Relaxed structures from a DFT study of interstitial C near the interface of Al2O3 on 4H-SiC(0001)

They can include metastable forms and reference structures, such as a clean host or a free molecule. Learned potentials proposed many of the starting structures, and made any amorphous part.

A periodic cell (Al50C76H4O81Si75, charge -1, net moment 1 μB), relaxed in r2SCAN:
286
Lattice="11.0974 0 0 -0.4268 11.0892 0 0.2194 0.2714 24.2736" pbc="T T T"
C 8.159 0.781 0.119
C 5.6 9.621 0.146
C 10.296 3.048 0.241
C 7.295 3.725 0.217
C 4.267 4.399 0.184
C 6.457 6.641 0.201
C 0.439 8.167 0.214
C 8.681 8.891 0.249
C 2.56 10.479 0.164
C 0.033 0.074 0.286
C 5.165 1.489 0.304
C 3.44 7.345 0.26
C 2.187 2.322 0.37
C 1.261 5.19 0.384
C 9.444 5.954 0.427
Si 3.889 9.151 0.72
Si 6.47 0.228 0.79
Si 8.579 2.494 0.793
Si 5.593 3.234 0.836
Si 4.743 6.127 0.794
Si 1.706 6.963 0.847
Si 6.872 8.393 0.75
Si 0.87 9.879 0.829
Si 8.979 10.663 0.844
Si 3.471 1.041 0.929
Si 0.438 1.816 0.888
Si 7.706 5.437 0.882
Si 2.622 4.024 1.004
Si 9.906 7.673 0.982
Si 10.678 4.709 1.057
C 6.456 0.271 2.718
C 8.582 2.497 2.731
C 5.592 3.239 2.749
C 4.74 6.179 2.725
C 6.897 8.414 2.693
C 3.866 9.166 2.682
C 0.906 9.904 2.74
C 9.009 10.645 2.749
C 3.456 1.029 2.789
C 0.476 1.781 2.781
C 7.719 5.448 2.782
C 1.739 6.932 2.765
C 9.871 7.681 2.839
C 2.605 3.998 2.85
C 10.701 4.715 2.888
Si 5.167 7.926 3.315
Si 1.747 0.531 3.395
Si 9.853 1.279 3.388
Si 6.876 1.996 3.361
Si 3.901 2.755 3.418
Si 8.979 4.211 3.428
Si 6.013 4.964 3.393
Si 3.041 5.732 3.411
Si 8.144 7.182 3.394
Si 2.183 8.666 3.367
Si 10.292 9.42 3.396
Si 7.301 10.134 3.361
Si 4.323 10.864 3.36
Si 0.898 3.487 3.458
Si 0.051 6.454 3.453
C 5.166 7.93 5.249
C 1.752 0.533 5.293
C 9.86 1.28 5.294
C 6.872 2.005 5.276
C 3.894 2.751 5.309
C 0.903 3.488 5.335
C 8.996 4.223 5.319
C 6.016 4.97 5.294
C 3.037 5.719 5.308
C 0.049 6.45 5.334
C 8.149 7.189 5.295
C 2.182 8.666 5.28
C 10.293 9.419 5.293
C 7.302 10.139 5.271
C 4.315 10.877 5.271
Si 6.447 0.278 5.899
Si 3.464 1.02 5.909
Si 0.473 1.76 5.929
Si 8.57 2.499 5.924
Si 5.605 3.245 5.916
Si 2.615 3.989 5.931
Si 10.711 4.721 5.941
Si 7.721 5.466 5.923
Si 4.746 6.212 5.913
Si 1.759 6.947 5.933
Si 9.858 7.691 5.919
Si 6.867 8.421 5.907
Si 3.89 9.156 5.902
Si 0.906 9.895 5.915
Si 9.004 10.642 5.91
C 6.441 0.279 7.796
C 3.464 1.027 7.801
C 0.479 1.761 7.817
C 8.569 2.503 7.818
C 5.609 3.253 7.808
C 2.615 3.988 7.82
C 10.715 4.722 7.827
C 7.734 5.474 7.809
C 4.748 6.213 7.813
C 1.759 6.939 7.825
C 9.862 7.695 7.803
C 6.867 8.422 7.806
C 3.887 9.161 7.81
C 0.908 9.89 7.808
C 9.004 10.645 7.802
Si 8.136 0.773 8.439
Si 5.175 1.524 8.424
Si 2.192 2.261 8.44
Si 10.282 2.988 8.438
Si 4.327 4.484 8.437
Si 9.438 5.975 8.444
Si 0.473 8.166 8.447
Si 8.574 8.919 8.439
Si 2.61 10.398 8.447
Si 10.721 11.118 8.431
Si 7.311 3.765 8.454
Si 1.329 5.212 8.455
Si 6.458 6.697 8.457
Si 3.465 7.44 8.453
Si 5.591 9.647 8.459
C 8.115 0.77 10.342
C 5.176 1.54 10.301
C 10.27 2.977 10.325
C 4.328 4.479 10.335
C 9.457 5.994 10.318
C 0.484 8.155 10.347
C 8.573 8.929 10.323
C 10.727 11.107 10.318
C 2.198 2.27 10.353
C 7.322 3.789 10.371
C 1.329 5.198 10.363
C 6.467 6.694 10.35
C 3.456 7.437 10.36
C 5.581 9.641 10.377
C 2.609 10.415 10.36
Si 0.476 1.751 10.905
Si 8.55 2.494 10.903
Si 5.622 3.258 10.921
Si 2.623 3.994 10.945
Si 10.691 4.721 10.945
Si 8.998 10.649 10.916
Si 6.399 0.281 10.991
Si 3.486 1.058 10.963
Si 7.789 5.532 11.039
Si 4.763 6.21 10.95
Si 1.753 6.911 10.97
Si 9.86 7.715 10.966
Si 6.876 8.413 11.008
Si 3.872 9.16 10.976
Si 0.906 9.875 10.954
H 0.513 1.699 12.38
H 4.728 6.181 12.443
O 10.588 4.678 12.53
O 6.168 0.324 12.622
O 3.622 1.157 12.641
O 8.421 2.445 12.564
O 5.613 3.195 12.596
O 2.769 4.012 12.626
O 1.845 6.87 12.637
O 9.764 7.895 12.621
O 6.925 8.279 12.609
O 3.727 9.264 12.639
O 0.891 9.685 12.604
O 9.092 10.741 12.554
O 8.018 5.692 12.674
Al 4.238 10.856 13.518
Al 4.019 2.921 13.556
Al 8.132 7.429 13.578
Al 9.347 4.14 13.661
Al 2.049 8.508 13.683
Al 10.189 9.448 13.697
Al 9.571 1.058 13.766
Al 6.908 2.381 13.765
Al 2.552 5.449 13.921
O 10.326 2.641 14.117
O 10.479 11.131 14.448
O 7.96 1.045 14.607
O 5.122 1.945 14.628
O 7.734 3.79 14.598
O 8.74 8.894 14.629
O 3.948 4.435 14.697
O 2.868 7.114 14.742
O 2.744 10.173 14.667
O 0.517 8.818 14.797
O 2.021 1.673 14.908
O 1.266 4.573 14.943
Al 1.092 11.041 14.933
Al 0.702 2.815 15.051
O 9.757 5.253 15.053
O 7.618 6.836 15.25
O 5.141 10.521 15.204
Al 7.918 5.154 15.755
Al 6.699 11.229 15.816
Al 0.139 5.527 15.958
Al 8.169 8.41 16.245
Al 3.843 9.626 16.152
Al 4.732 1.367 16.253
Al 4.437 4.423 16.39
Al 2.856 7.186 16.509
O 10.932 2.391 16.608
O 0.976 6.924 16.633
Al 0.399 8.661 16.624
O 0.614 10.658 16.686
O 6.216 4.394 16.757
O 4.547 7.99 16.803
O 6.385 1.426 16.893
O 7.433 10.054 16.879
O 3.98 2.803 17.031
O 2.343 8.902 16.968
O 9.741 8.512 17.184
O 3.533 11.105 17.189
O 8.866 5.109 17.335
O 3.232 5.54 17.25
Al 0.224 0.962 17.556
O 0.326 4.708 17.579
Al 6.82 2.974 17.744
Al 10.007 3.59 17.717
O 7.285 7.496 17.727
O 8.513 2.641 18.043
Al 1.906 10.44 18.052
Al 5.591 7.792 18.253
O 1.819 1.157 18.362
Al 1.85 5.149 18.373
Al 8.634 6.525 18.391
Al 3.234 2.205 18.507
O 9.676 11.218 18.554
O 0.65 9.091 18.717
Al 7.159 10.292 18.67
O 5.527 9.561 18.755
Al 9.911 9.139 19.029
O 10.6 2.631 19.185
O 2.322 3.585 19.17
O 4.654 1.462 19.312
Al 9.119 1.472 19.374
O 6.203 3.527 19.402
O 9.855 7.267 19.437
Al 4.421 10.776 19.421
O 7.397 0.794 19.478
O 5.317 6.48 19.517
O 8.181 9.276 19.625
O 1.565 6.306 19.695
O 2.715 10.413 19.653
O 8.117 5.574 19.792
Al 1.579 8.102 19.911
Al 6.442 5.194 19.975
Al 0.964 2.841 20.078
O 3.339 8.147 20.246
Al 5.832 2.141 20.524
Al 9.429 6.296 20.947
O 10.193 9.75 20.928
O 1.452 1.403 21.021
O 9.576 1.216 21.185
O 0.621 4.123 21.208
Al 4.27 6.985 21.175
O 4.695 10.703 21.186
Al 8.496 9.194 21.439
Al 2.999 9.747 21.388
Al 11.097 0.308 21.491
O 3.341 5.339 21.462
Al 1.501 5.705 21.476
O 1.381 8.987 21.491
O 4.372 2.605 21.605
O 5.822 7.993 21.642
O -0.055 6.829 21.726
O 7.162 2.361 21.801
O 6.425 5.179 21.804
O 8.318 7.402 21.771
O 9.23 4.685 22.025
O 7.269 10.376 21.98
Al 2.907 1.554 22.099
Al 8.218 0.95 22.372
Al 5.617 9.671 22.382
Al 7.626 3.986 22.524
Al 6.819 6.864 22.523
Al 3.917 4.104 22.609
Al 0.042 8.487 22.558
Al 10.799 4.146 22.748
O 3.85 8.99 22.738
O 2.699 11.108 22.917
C 3.667 7.625 23.045
O 0.338 0.424 23.137
O 9.414 9.167 23.115
O 2.543 2.894 23.177
O 1.175 5.218 23.239
H 5.364 1.752 23.484
H 9.718 6.272 23.613

A periodic cell (Al50C76H4O81Si75, charge -1, net moment 1 μB), relaxed in r2SCAN:
286
Lattice="11.0974 0 0 -0.4268 11.0892 0 0.2194 0.2714 24.2736" pbc="T T T"
C 8.199 0.792 0.13
C 10.373 3.119 0.183
C 7.392 3.72 0.245
C 0.312 8.315 0.189
C 5.576 9.609 0.196
C 0.031 0.113 0.282
C 2.248 2.413 0.311
C 4.44 4.254 0.278
C 1.346 5.337 0.294
C 6.583 6.63 0.27
C 8.599 8.936 0.295
C 2.544 10.608 0.348
C 5.234 1.461 0.352
C 9.51 6.001 0.421
Si 1.648 7.163 0.723
Si 6.519 0.229 0.817
Si 0.501 1.87 0.809
Si 8.665 2.514 0.79
Si 4.928 5.966 0.806
Si 6.865 8.385 0.827
Si 3.854 9.294 0.816
Si 5.718 3.168 0.904
Si 2.712 4.098 0.945
Si 7.81 5.427 0.91
Si 0.846 9.961 0.912
Si 8.993 10.692 0.879
Si 3.513 1.157 0.985
Si 10.771 4.782 1.017
Si 9.861 7.74 0.989
C 6.502 0.286 2.739
C 0.523 1.809 2.734
C 8.648 2.515 2.731
C 4.783 6.211 2.707
C 1.786 7.007 2.683
C 6.916 8.436 2.737
C 3.896 9.196 2.722
C 3.498 1.087 2.83
C 5.67 3.245 2.8
C 2.649 4.042 2.811
C 7.778 5.464 2.799
C 9.891 7.719 2.844
C 0.921 9.944 2.791
C 9.037 10.669 2.774
C 10.76 4.753 2.852
Si 5.196 7.948 3.338
Si 1.782 0.578 3.405
Si 9.909 1.303 3.386
Si 6.942 2.011 3.389
Si 3.95 2.808 3.43
Si 0.949 3.519 3.424
Si 9.043 4.233 3.423
Si 6.068 4.982 3.402
Si 3.067 5.777 3.361
Si 0.097 6.497 3.414
Si 8.178 7.201 3.412
Si 2.204 8.705 3.381
Si 10.313 9.448 3.424
Si 7.335 10.155 3.392
Si 4.363 10.91 3.384
C 1.781 0.565 5.298
C 9.902 1.303 5.293
C 6.918 2.024 5.293
C 3.928 2.79 5.316
C 0.939 3.512 5.311
C 9.039 4.246 5.314
C 6.05 4.998 5.297
C 3.063 5.754 5.276
C 0.088 6.48 5.306
C 8.179 7.21 5.304
C 5.191 7.952 5.258
C 2.208 8.694 5.286
C 10.318 9.442 5.309
C 7.333 10.16 5.29
C 4.347 10.907 5.284
Si 6.481 0.301 5.913
Si 3.492 1.055 5.912
Si 0.507 1.791 5.928
Si 8.613 2.523 5.928
Si 5.641 3.271 5.92
Si 2.643 4.024 5.92
Si 10.751 4.748 5.926
Si 7.757 5.486 5.925
Si 4.769 6.235 5.909
Si 1.789 6.972 5.926
Si 9.891 7.711 5.918
Si 6.895 8.44 5.914
Si 3.917 9.182 5.909
Si 0.931 9.925 5.919
Si 9.035 10.668 5.919
C 6.464 0.301 7.8
C 3.487 1.052 7.8
C 0.503 1.786 7.814
C 8.597 2.525 7.819
C 5.633 3.275 7.809
C 2.637 4.014 7.812
C 10.742 4.744 7.815
C 7.758 5.49 7.808
C 4.766 6.23 7.805
C 1.781 6.958 7.816
C 9.886 7.71 7.798
C 6.888 8.44 7.804
C 3.909 9.182 7.809
C 0.93 9.914 7.807
C 9.027 10.667 7.804
Si 8.16 0.795 8.438
Si 5.196 1.546 8.423
Si 2.213 2.285 8.438
Si 10.307 3.011 8.435
Si 4.347 4.504 8.436
Si 9.462 5.991 8.442
Si 6.477 6.713 8.45
Si 3.485 7.458 8.448
Si 0.494 8.185 8.441
Si 8.596 8.937 8.432
Si 2.631 10.421 8.443
Si 10.744 11.142 8.431
Si 7.333 3.781 8.459
Si 1.349 5.233 8.453
Si 5.614 9.669 8.457
C 8.132 0.787 10.334
C 5.188 1.557 10.296
C 2.212 2.288 10.35
C 10.286 2.993 10.318
C 4.34 4.496 10.335
C 9.47 6.004 10.316
C 6.477 6.708 10.335
C 3.469 7.452 10.35
C 0.494 8.17 10.334
C 8.585 8.942 10.31
C 2.624 10.43 10.347
C 10.74 11.125 10.317
C 7.333 3.798 10.378
C 1.338 5.211 10.363
C 5.6 9.664 10.365
Si 0.489 1.77 10.904
Si 8.569 2.506 10.902
Si 5.628 3.271 10.93
Si 2.635 4.011 10.945
Si 4.775 6.227 10.947
Si 0.92 9.889 10.944
Si 9.009 10.659 10.904
Si 6.416 0.304 10.981
Si 3.497 1.07 10.952
Si 10.698 4.73 10.954
Si 7.795 5.545 11.031
Si 1.761 6.929 10.958
Si 9.868 7.726 10.955
Si 6.885 8.427 10.993
Si 3.892 9.175 10.959
H 0.516 1.729 12.381
H 4.745 6.199 12.438
O 10.567 4.652 12.538
O 9.07 10.732 12.541
O 6.188 0.377 12.617
O 3.626 1.155 12.63
O 8.447 2.432 12.564
O 5.597 3.186 12.602
O 2.771 4.017 12.627
O 1.822 6.881 12.619
O 9.745 7.896 12.607
O 6.912 8.289 12.591
O 3.779 9.272 12.608
O 0.898 9.693 12.583
O 7.998 5.704 12.662
Al 4.246 10.845 13.486
Al 3.996 2.888 13.571
Al 8.101 7.415 13.559
Al 6.882 2.33 13.744
Al 9.338 4.087 13.673
Al 1.985 8.478 13.669
Al 10.137 9.434 13.681
Al 9.552 1.042 13.764
Al 2.531 5.401 13.946
O 10.31 2.611 14.177
O 10.468 11.113 14.413
O 7.943 1.017 14.607
O 5.103 1.914 14.645
O 7.702 3.751 14.57
O 8.678 8.892 14.609
O 2.693 10.133 14.587
O 3.9 4.362 14.742
O 2.848 7.062 14.724
O 0.439 8.748 14.73
O 2.023 1.671 14.88
Al 1.081 11.048 14.883
O 1.232 4.536 14.957
Al 0.693 2.784 15.097
O 9.716 5.2 15.073
O 5.126 10.465 15.138
O 7.601 6.798 15.222
Al 7.882 5.107 15.726
Al 6.656 11.191 15.792
Al 0.095 5.48 15.97
Al 3.783 9.603 16.053
Al 8.124 8.374 16.223
Al 4.704 1.349 16.274
Al 4.387 4.352 16.438
Al 2.796 7.147 16.489
Al 0.327 8.61 16.54
O 0.915 6.886 16.587
O 0.574 10.636 16.62
O 10.989 2.343 16.688
O 6.173 4.349 16.742
O 4.481 8.037 16.796
O 2.234 8.853 16.797
O 6.367 1.378 16.916
O 7.35 10.026 16.889
O 3.433 11.077 17.045
O 9.692 8.525 17.119
O 3.976 2.727 17.154
O 3.198 5.509 17.25
O 8.766 4.999 17.343
Al 0.232 0.871 17.596
O 0.284 4.692 17.602
Al 6.826 2.961 17.74
O 7.222 7.467 17.658
Al 10.007 3.541 17.768
Al 1.905 10.316 17.895
O 8.511 2.587 18.088
Al 5.58 7.877 18.189
Al 1.826 5.122 18.395
Al 8.349 6.332 18.416
O 1.837 0.933 18.475
Al 3.22 2.048 18.616
O 9.601 11.255 18.553
O 0.501 9.083 18.706
Al 7.107 10.378 18.666
Al 9.802 8.962 18.943
O 5.53 9.57 18.878
O 2.289 3.497 19.155
O 10.588 2.682 19.305
O 9.636 7.118 19.344
O 2.821 9.593 19.265
Al 9.149 1.484 19.448
O 6.072 3.409 19.351
O 4.517 1.106 19.538
O 5.22 6.734 19.505
O 7.344 0.846 19.587
O 1.601 6.43 19.582
O 8.12 9.297 19.577
Al 4.251 10.418 19.729
O 7.747 5.522 19.835
Al 1.628 8.431 19.948
Al 6.004 5.093 20.099
Al 0.964 2.925 20.195
Al 5.95 2.014 20.472
O 4.272 4.98 20.885
Al 9.237 6.318 20.91
O 10.072 9.664 20.977
O 1.522 1.474 21.122
O 0.665 4.36 21.146
Al 4.27 6.81 21.127
O 9.675 1.115 21.211
O 2.723 7.703 21.235
Al 1.306 6.12 21.383
Al 8.379 9.219 21.392
Al 10.839 11.284 21.448
O 1.24 9.546 21.508
O 4.29 10.107 21.477
O 10.91 7.103 21.638
O 4.592 2.428 21.701
O 8.125 7.449 21.687
O 7.312 2.371 21.783
O 5.552 7.897 21.936
O 7.14 10.42 21.925
O 9.27 4.776 21.993
O 6.472 5.133 21.982
Al 3.061 1.561 22.157
Al 8.305 0.949 22.385
Al 2.803 9.334 22.358
Al 7.712 3.976 22.543
Al 10.925 8.775 22.515
Al 5.662 9.609 22.506
Al 4.256 4.262 22.571
Al 6.776 6.81 22.61
Al 10.87 4.29 22.708
O 3.776 6.189 22.828
O 2.667 2.992 23.121
O 1.189 5.43 23.146
O 9.184 9.15 23.141
O 2.711 11.101 23.117
O -0.172 11.214 23.145
H 5.426 1.796 23.534
H 9.747 6.349 23.607
C 3.978 6.997 23.937
C 3.298 8.258 24.039

A periodic cell (Al50C76H4O81Si75), relaxed in r2SCAN:
286
Lattice="11.0974 0 0 -0.4268 11.0892 0 0.2194 0.2714 24.2736" pbc="T T T"
C 8.166 0.753 0.14
C 4.278 4.373 0.149
C 10.298 3.015 0.223
C 7.315 3.693 0.243
C 6.443 6.622 0.25
C 3.422 7.399 0.219
C 0.413 8.164 0.196
C 5.568 9.602 0.178
C 0.044 0.027 0.285
C 5.171 1.467 0.322
C 2.214 2.287 0.318
C 8.64 8.869 0.277
C 2.572 10.424 0.279
C 1.249 5.174 0.373
C 9.431 5.934 0.423
Si 6.475 0.224 0.818
Si 0.454 1.785 0.849
Si 8.587 2.468 0.816
Si 5.608 3.216 0.847
Si 4.735 6.088 0.783
Si 6.86 8.357 0.799
Si 7.701 5.41 0.902
Si 1.642 6.945 0.864
Si 3.905 9.152 0.855
Si 0.859 9.848 0.889
Si 8.982 10.635 0.864
Si 3.483 1.026 0.967
Si 2.627 3.996 0.957
Si 9.882 7.653 0.981
Si 10.664 4.684 1.051
C 6.458 0.254 2.732
C 8.589 2.476 2.74
C 4.72 6.17 2.708
C 6.888 8.401 2.718
C 3.872 9.145 2.739
C 3.459 1.015 2.812
C 0.484 1.756 2.754
C 5.591 3.225 2.752
C 2.604 3.978 2.816
C 7.718 5.431 2.792
C 1.739 6.922 2.756
C 9.867 7.664 2.837
C 0.902 9.88 2.775
C 9.012 10.625 2.759
C 10.697 4.694 2.879
Si 1.746 0.516 3.408
Si 9.862 1.26 3.392
Si 6.88 1.985 3.372
Si 3.899 2.747 3.424
Si 0.899 3.466 3.443
Si 8.979 4.193 3.437
Si 6.009 4.95 3.392
Si 3.033 5.706 3.405
Si 8.144 7.164 3.406
Si 5.172 7.901 3.351
Si 2.175 8.648 3.401
Si 10.287 9.398 3.417
Si 7.304 10.121 3.382
Si 4.329 10.861 3.394
Si 0.041 6.433 3.452
C 1.751 0.52 5.298
C 9.866 1.266 5.292
C 6.874 1.995 5.277
C 3.893 2.742 5.308
C 0.904 3.473 5.322
C 8.998 4.211 5.32
C 6.012 4.961 5.288
C 3.033 5.704 5.299
C 0.051 6.436 5.327
C 8.15 7.176 5.298
C 5.166 7.912 5.262
C 2.181 8.649 5.294
C 10.292 9.402 5.302
C 7.303 10.127 5.279
C 4.316 10.866 5.285
Si 6.45 0.269 5.909
Si 3.462 1.013 5.918
Si 0.475 1.749 5.934
Si 8.575 2.488 5.927
Si 5.604 3.236 5.918
Si 2.612 3.976 5.933
Si 10.714 4.706 5.941
Si 7.721 5.454 5.926
Si 4.742 6.196 5.92
Si 1.758 6.929 5.94
Si 9.86 7.676 5.926
Si 6.87 8.407 5.916
Si 3.891 9.143 5.917
Si 0.903 9.883 5.926
Si 9.007 10.63 5.917
C 6.442 0.272 7.794
C 3.464 1.021 7.801
C 0.481 1.754 7.817
C 8.573 2.495 7.814
C 5.61 3.247 7.804
C 2.615 3.979 7.818
C 10.718 4.712 7.823
C 7.734 5.465 7.806
C 4.746 6.201 7.81
C 1.758 6.927 7.824
C 9.864 7.683 7.803
C 6.869 8.412 7.804
C 3.887 9.151 7.812
C 0.909 9.882 7.811
C 9.006 10.635 7.8
Si 8.139 0.766 8.434
Si 5.176 1.518 8.422
Si 2.193 2.254 8.447
Si 10.285 2.981 8.44
Si 4.326 4.475 8.438
Si 9.44 5.965 8.445
Si 8.576 8.909 8.438
Si 2.611 10.393 8.45
Si 10.723 11.111 8.432
Si 7.314 3.756 8.453
Si 1.33 5.203 8.459
Si 6.458 6.686 8.456
Si 3.464 7.429 8.454
Si 0.474 8.157 8.451
Si 5.594 9.639 8.456
C 8.119 0.765 10.325
C 5.179 1.538 10.293
C 10.274 2.975 10.325
C 4.328 4.474 10.332
C 9.46 5.988 10.316
C 6.466 6.686 10.342
C 0.485 8.151 10.347
C 8.572 8.921 10.315
C 10.727 11.103 10.314
C 2.2 2.266 10.359
C 7.327 3.783 10.367
C 1.331 5.193 10.363
C 3.456 7.428 10.353
C 5.585 9.638 10.36
C 2.613 10.412 10.355
Si 0.476 1.746 10.906
Si 8.555 2.486 10.896
Si 5.627 3.256 10.912
Si 10.694 4.718 10.948
Si 4.764 6.204 10.948
Si 0.908 9.874 10.949
Si 8.995 10.641 10.903
Si 6.406 0.279 10.972
Si 3.493 1.056 10.964
Si 2.625 3.992 10.951
Si 7.791 5.528 11.036
Si 1.753 6.908 10.97
Si 9.859 7.711 10.965
Si 6.872 8.408 10.996
Si 3.878 9.152 10.957
H 0.505 1.693 12.381
H 4.73 6.177 12.44
O 10.6 4.691 12.535
O 9.066 10.732 12.537
O 6.182 0.329 12.599
O 3.645 1.16 12.642
O 8.434 2.415 12.553
O 5.624 3.209 12.583
O 2.776 4.021 12.634
O 1.834 6.872 12.636
O 9.752 7.898 12.619
O 6.906 8.276 12.595
O 3.752 9.247 12.611
O 0.891 9.696 12.596
O 8.018 5.7 12.667
Al 4.26 10.826 13.469
Al 4.04 2.943 13.552
Al 8.112 7.428 13.561
Al 9.553 1.079 13.729
Al 9.381 4.156 13.685
Al 2.018 8.508 13.673
Al 10.143 9.456 13.69
Al 6.922 2.391 13.756
Al 2.545 5.453 13.936
O 10.33 2.649 14.121
O 10.449 11.143 14.408
O 7.963 1.054 14.599
O 5.17 2.005 14.629
O 7.757 3.797 14.575
O 8.69 8.908 14.611
O 2.724 10.155 14.593
O 3.946 4.442 14.72
O 2.86 7.123 14.736
O 0.484 8.838 14.786
Al 1.064 11.048 14.847
O 1.995 1.678 14.887
O 1.273 4.582 14.986
Al 0.696 2.833 15.062
O 9.781 5.247 15.1
O 5.18 10.487 15.112
O 7.621 6.819 15.233
Al 7.928 5.14 15.74
Al 6.701 11.214 15.785
Al 0.158 5.531 16.023
Al 3.845 9.652 16.033
Al 4.79 1.467 16.244
Al 8.146 8.386 16.22
Al 4.457 4.459 16.408
Al 2.823 7.22 16.497
O 10.924 2.472 16.64
O 0.979 6.956 16.626
Al 0.371 8.677 16.622
O 0.549 10.704 16.631
O 6.245 4.426 16.742
O 4.519 8.057 16.765
O 6.437 1.441 16.899
O 2.315 8.968 16.904
O 7.39 10.043 16.888
O 3.509 11.191 16.954
O 4.064 2.843 17.12
O 9.705 8.501 17.126
O 8.842 5.054 17.349
O 3.245 5.575 17.272
Al 0.191 1.006 17.551
O 0.37 4.773 17.704
O 7.256 7.486 17.684
Al 1.979 10.633 17.732
Al 6.841 3.022 17.755
Al 10.036 3.626 17.793
O 8.518 2.695 18.16
Al 5.595 7.848 18.167
O 1.845 1.223 18.267
Al 8.368 6.337 18.438
O 10.031 0.251 18.53
Al 1.948 5.111 18.464
Al 3.325 2.155 18.574
O 0.502 8.946 18.663
Al 7.171 10.359 18.671
O 5.553 9.561 18.824
Al 9.838 8.837 18.937
O 2.414 3.542 19.241
O 10.642 2.688 19.27
O 2.572 10.289 19.338
O 4.638 1.187 19.396
Al 9.151 1.534 19.431
O 6.079 3.441 19.381
O 5.203 6.547 19.356
O 9.671 7.065 19.394
O 7.385 0.834 19.585
O 8.209 9.298 19.605
Al 4.282 10.466 19.638
Al 1.775 8.767 19.827
O 7.776 5.521 19.852
O 2.053 6.244 19.905
Al 1.028 2.869 20.142
Al 6.046 5.095 20.16
Al 5.972 1.974 20.424
O 3.44 8.356 20.35
Al 3.829 6.657 20.567
O 1.519 1.369 21.044
Al 9.218 6.252 20.953
O 10.205 9.681 21.014
O 4.26 4.986 21.061
O 9.647 1.205 21.232
O 0.666 4.221 21.202
Al 8.488 9.191 21.421
O 4.534 10.439 21.41
Al 11.155 0.273 21.474
O 1.403 9.145 21.534
O 4.53 2.347 21.646
Al 1.276 5.948 21.577
O 10.889 6.943 21.707
O 8.132 7.434 21.719
O 7.246 2.349 21.801
O 9.253 4.674 21.997
O 6.513 5.143 21.973
O 5.527 7.981 22.002
Al 3.099 9.412 21.97
O 7.283 10.408 21.953
Al 3.024 1.406 22.11
Al 8.279 0.97 22.398
O 2.947 6.744 22.374
Al 4.18 3.96 22.515
Al -0.059 8.635 22.504
Al 5.772 9.666 22.471
Al 7.679 3.956 22.552
Al 6.696 6.835 22.573
Al 10.802 4.107 22.725
O 2.765 10.945 23.041
O 2.655 2.815 23.121
C 3.34 7.804 23.107
O 9.312 9.121 23.14
O -0.038 11.283 23.133
O 1.109 5.208 23.247
H 5.378 1.718 23.502
H 9.703 6.258 23.61
